Simulation summary

According to HSE06@PBE, ZrGeO4 (zirconium germanate) (space group Pmn21, orthorhombic) (+3% biaxial (100) strain at constant perpendicular cell length) has a calculated minimum direct energy gap of 3.275 eV.
At the PBE+D3 level, SnSi3O8 (space group Immm, orthorhombic) (-3% biaxial (001) strain at constant perpendicular cell length) shows a calculated minimum direct energy gap of 3.962 eV.
At the DFT (LDA) level, Mg2SSe (space group P4/mmm, tetragonal) (+1.5% strain along [110], no Poisson relaxation) shows a calculated minimum direct energy gap of 2.001 eV.
According to HSE06@PBE, Cd3Zn3S5Se (space group P3m1, trigonal) (+3% strain along [11-20], no Poisson relaxation) has a calculated minimum direct energy gap of 2.092 eV.
According to DFT (r2SCAN), ScIn2GaO6 (space group R3, rhombohedral) (+2% strain along [1-100], no Poisson relaxation) has a calculated minimum direct energy gap of 3.086 eV.
At the GLLB-SC level, Ge (germanium) (space group P43212, tetragonal) (uniaxial strain ε = +2.4% along [110]) (remark: doubtful: the k-points may have missed a band edge, or a crossing of bands) shows a calculated minimum direct energy gap of 0.421 eV.
At the HSEsol level, an isolated sheet of Pb4Te3Se shows a calculated minimum direct energy gap of 1.652 eV.
According to r²SCAN+D3(BJ), SnO2 (space group P3121) has a calculated minimum direct energy gap of 2.311 eV. Experiment gives SnO2 (rutile, P42/mnm) a band gap of 3.5 eV.
According to PBE+D3(BJ), Al4Te2SeS (space group Cm, monoclinic) has a calculated minimum direct energy gap of 1.161 eV.
According to DFT (PBE), NaLiNb2O6 (space group R3) (-1.5% biaxial strain in the (11-20) plane) has a calculated minimum direct energy gap of 3.986 eV.
According to DFT (PBEsol), Na3CuI4 (space group R-3m) (at 1.5 GPa) has a calculated minimum direct energy gap of 1.848 eV.
According to DFT (PBEsol), GeSi3O8 (space group P3, trigonal) has a calculated minimum direct energy gap of 4.746 eV.
At the hybrid DFT (HSE06) level, an isolated sheet of BiCl3 (bismuth chloride) shows a calculated minimum direct energy gap of 4.303 eV.
At the mBJ level, In3AlS4 (space group I-42m, tetragonal) shows a calculated minimum direct energy gap of 0.563 eV.
At the r²SCAN+D3(BJ) level, Al3InP4 (space group P-43m) (+0.5% biaxial strain in the (001) plane) shows a calculated minimum direct energy gap of 1.999 eV.
At the PBE+D3(BJ) level, WMo3S7Te (space group P3m1, trigonal) shows a calculated minimum direct energy gap of 1.164 eV.
According to HSE06@PBE, cubic K3Sb (space group Fm-3m) (at 2 GPa) has a calculated minimum direct energy gap of 2.328 eV. Measurements on K3Sb (cubic, Fm-3m) find a band gap of 1.4 eV (p-type).
According to hybrid DFT (HSE06), CdZnO2 (space group P3m1, trigonal) (under 10 GPa pressure) has a calculated minimum direct energy gap of 1.490 eV.
At the HSEsol level, PbSnF4 (lead tin fluoride) (space group P21, monoclinic) shows a calculated minimum direct energy gap of 4.613 eV. Measurements on PbSnF4 (fluorite, Fm-3m) find a band gap of 3.5 eV (quenched to room temperature).
According to HSE06@PBE, KBiHf2O6 (space group Amm2, orthorhombic) ((100) biaxial strain, ε = +1.5%) has a calculated minimum direct energy gap of 5.376 eV.
According to hybrid DFT (HSE06), zinc-blende AlP (space group F-43m) (+0.75% uniaxial strain along [001]) has a calculated minimum direct energy gap of 4.300 eV. Experimentally, unstrained AlP (F-43m) has a smallest direct gap of 3.62 eV.
According to WC, a sheet of GeSSe (remark: doubtful: the gap is so narrow that the bands may be crossed or inverted) has a calculated minimum direct energy gap of 0.710 eV.
At the PBE0+D3(BJ) level, Al7PAs6 (space group R3m, rhombohedral) shows a calculated minimum direct energy gap of 3.365 eV.
According to DFT (r2SCAN), GeSiO4 (space group Cmmm, orthorhombic) (+3% shear, axes [001] and [010]) has a calculated minimum direct energy gap of 4.042 eV.